- oxygen vacancy in amorphous In–Zn–O (In:Zn = 1:1), 162-atom sample no. 2: HSE06 + transition-state theory with r2SCAN prefactors (remark: a learned potential made the glass; not checked against measurements) activation energy of the defect's diffusivity (charge +2, 100 to 400 °C) 1.31 eV, log10 of the diffusivity's Arrhenius prefactor in cm²/s (charge +2, 100 to 400 °C) -2.6
- V_O in a-In-Ga-Zn-O (In:Ga:Zn = 4:1:1), 174-atom sample no. 5: DD-PBE0 + transition-state theory with r2SCAN prefactors (remark: a learned potential made the glass; not checked against measurements; the highest saddle's energy is only estimated; a lower path may be missing) activation energy of the defect's diffusivity (charge +2, 100 to 400 °C) 1.65 eV, log10 of the diffusivity's Arrhenius prefactor in cm²/s (charge +2, 100 to 400 °C) -0.1
- an O vacancy in amorphous In-Ga oxide (In:Ga = 3:1), 180-atom sample no. 1: HSE06 + transition-state theory with r2SCAN prefactors (remark: a learned potential made the glass; not checked against measurements) activation energy of the defect's diffusivity (charge +2, 100 to 400 °C) 1.34 eV, log10 of the diffusivity's Arrhenius prefactor in cm²/s (charge +2, 100 to 400 °C) -1.8
- interstitial H in amorphous Ga-Zn oxide (Ga:Zn = 1:5), 150-atom sample no. 1: r2SCAN + transition-state theory (remark: a learned potential made the glass; the activation energy is too high, to judge by measurements) activation energy of the defect's diffusivity (charge +1, 100 to 400 °C) 1.30 eV, log10 of the diffusivity's Arrhenius prefactor in cm²/s (charge +1, 100 to 400 °C) -0.8
- low-density a-InGaZnO4 (5.24 g/cm³) with interstitial H, 168-atom sample no. 6: HISS + transition-state theory with r2SCAN prefactors (remark: a learned potential made the glass; the activation energy is too high, to judge by measurements) activation energy of the defect's diffusivity (charge +1, 100 to 400 °C) 1.48 eV, log10 of the diffusivity's Arrhenius prefactor in cm²/s (charge +1, 100 to 400 °C) -1.7
- hydrogen interstitial (H_i) in amorphous In-Zn oxide with In:Zn = 1:5, 150-atom sample no. 5: DD-PBE0 + transition-state theory with r2SCAN prefactors (remark: a learned potential made the glass; the activation energy is too high, to judge by measurements) activation energy of the defect's diffusivity (charge +1, 100 to 400 °C) 1.24 eV, log10 of the diffusivity's Arrhenius prefactor in cm²/s (charge +1, 100 to 400 °C) -0.5
- hydrogen interstitial (H_i) in amorphous Ga-Zn oxide with Ga:Zn = 1:2, 156-atom sample no. 7: HISS + transition-state theory with r2SCAN prefactors (remark: a learned potential made the glass; the activation energy is too high, to judge by measurements) activation energy of the defect's diffusivity (charge +1, 100 to 400 °C) 1.53 eV, log10 of the diffusivity's Arrhenius prefactor in cm²/s (charge +1, 100 to 400 °C) -1.4
- interstitial H in amorphous In-Ga-Zn oxide (In:Ga:Zn = 3:2:1), 174-atom sample no. 8: r2SCAN + transition-state theory (remark: a learned potential made the glass; the activation energy is too high, to judge by measurements) activation energy of the defect's diffusivity (charge +1, 100 to 400 °C) 1.05 eV, log10 of the diffusivity's Arrhenius prefactor in cm²/s (charge +1, 100 to 400 °C) -1.7
- hydrogen interstitial (H_i) in amorphous Ga-Zn oxide with Ga:Zn = 2:1, 168-atom sample no. 3: HISS + transition-state theory with r2SCAN prefactors (remark: a learned potential made the glass; the activation energy is too high, to judge by measurements) activation energy of the defect's diffusivity (charge +1, 100 to 400 °C) 1.46 eV, log10 of the diffusivity's Arrhenius prefactor in cm²/s (charge +1, 100 to 400 °C) -1.4
- H interstitial in amorphous In-Ga-Zn-O (In:Ga:Zn = 1:1:4), 156-atom sample no. 2: r2SCAN + transition-state theory (remark: a learned potential made the glass; the activation energy is too high, to judge by measurements) activation energy of the defect's diffusivity (charge +1, 100 to 400 °C) 1.18 eV, log10 of the diffusivity's Arrhenius prefactor in cm²/s (charge +1, 100 to 400 °C) -1.4
- hydrogen interstitial (H_i) in amorphous In-Zn oxide with In:Zn = 2:1, 168-atom sample no. 1: DD-PBE0 + transition-state theory with r2SCAN prefactors (remark: a learned potential made the glass; the activation energy is too high, to judge by measurements) activation energy of the defect's diffusivity (charge +1, 100 to 400 °C) 1.29 eV, log10 of the diffusivity's Arrhenius prefactor in cm²/s (charge +1, 100 to 400 °C) -0.5
- interstitial H in amorphous In2O3, 180-atom sample no. 4: HSE06 + transition-state theory with r2SCAN prefactors (remark: a learned potential made the glass; the activation energy is too high, to judge by measurements) activation energy of the defect's diffusivity (charge +1, 100 to 400 °C) 1.31 eV, log10 of the diffusivity's Arrhenius prefactor in cm²/s (charge +1, 100 to 400 °C) -1.0